compound & space group & case & theory & remark & isotropic ⁹¹Zr hyperfine coupling a [MHz] \\
\hline
monoclinic ZrO2 & P21/c & Al on Zr's site next to a vacancy of O, charge +2, spin 1/2, on the O site with 3 Zr at a mean 2.09 Å, about C1 symmetry, nucleus: Zr with 6 O at 2.02 to 2.22 Å, 2.15 Å from the atom with the most spin & HSE06 & the isotropic part is numerically unsure by about 3 MHz; the isotropic part lacks core polarization & 13.9 \\